IrAlCl6 (space group C2/c) / r²SCAN+rVV10 / volume 26.2 Å³ per atom
Nb2Ta6C5As4 (space group P2/m) / r²SCAN / volume 13.9 Å³ per atom